{"compound": "Hf4ZrTi3O4", "space_group": "Cm", "method": "HSE06", "calculated band gap E_g [eV]": 0.00}
{"compound": "NaYSSe", "space_group": "#160", "system": "sheared by +4.5% between the [0001] and [1-100] axes", "method": "HSE06", "calculated band gap E_g [eV]": 2.87}
{"compound": "EuGe2-type BaSi₂", "system": "uniaxial strain ∥ [11-20]: -1.6%", "experimental value": "unstrained BaSi2 (orthorhombic): band gap = 1.3 eV (polycrystal, resistivity vs temperature)", "method": "rSCAN", "calculated band gap E_g [eV]": 0.00}
{"compound": "Zr₂InN", "space_group": "#160", "method": "PBEsol", "calculated band gap E_g [eV]": 0.00}
{"compound": "AgPS3", "space_group": "Immm", "method": "revPBE0", "calculated band gap E_g [eV]": 3.11}
{"compound": "Y₃Sc₃RhPbSi", "space_group": "#174", "system": "(0001) plane strained biaxially by -3.6%", "method": "WC", "calculated band gap E_g [eV]": 0.00}
{"compound": "Mg₂Hg₂ZnTe₅", "space_group": "#160", "system": "R3m atomic arrangement with 12% mixed pairs", "method": "r2SCAN", "calculated band gap E_g [eV]": 0.52}
{"compound": "InAl₃S₄", "space_group": "#186", "system": "(0001) plane strained biaxially by +1%", "method": "HSE06+D3", "calculated band gap E_g [eV]": 2.17}